Calculated properties

tetragonal BaN<sub>4</sub> (I4/mmm, No. 139), wavelength: 532, thickness: 10 by PBEsol => least plasma energy over polarisations 3.32 eV, ratio of the second-greatest to the greatest of the three principal plasma energies 0.95, width of the clear window above the lowest plasmon 1.10 eV, reflectance at 532 nm 66 %, plasmonic quality −ε1/ε2 at 532 nm 2.10, lightness L* 85
hexagonal ThPt<sub>4</sub>Si (P6/mmm, No. 191) by PBEsol => net moment 0.00 μB per atom
tetragonal SrLa<sub>2</sub>Se<sub>4</sub> (I-42d, No. 122) by HSE06 => net moment 0.00 μB per atom
trigonal TiW<sub>2</sub>O<sub>6</sub>F<sub>3</sub> (P3m1, No. 156), wavelength: 555, thickness: 200 by PBEsol => contrast of the reflectance between polarisations at 555 nm 7 points